Compound & System & Method & Remark & Electric quadrupole interaction constant C_Q(⁶⁷Zn) [MHz] & η (EFG) \\
\hline
amorphous ternary oxide containing gallium and zinc in a mole ratio of 1 to 5 & Zn atom (bonded to 4 O at 1.94 to 2.07 Å), melt-quench model no. 3, without defects & DFT-r2SCAN & such values missed their lab check; a learned potential made the glass & 33.3 & 0.36 \\